First-principles data

## Sb3GaSeS3Te2, two-dimensional crystal
PET-MAD-S 1.6 (machine-learned potential) results
remark: doubtful: it relaxed to a cell whose proportions differ from the given one's by over 8%
enthalpy of mixing from the two-dimensional end members Sb3GaSe4Te2 and Sb3GaS4Te2 of the same structure type: 7.195 meV per atom

## Sb3GaSe3STe2, two-dimensional crystal
BLYP results
remark: doubtful: it includes the strain energy of another functional's geometry
enthalpy of mixing from the two-dimensional end members Sb3GaSe4Te2 and Sb3GaS4Te2 of the same structure type: -4.489 meV per atom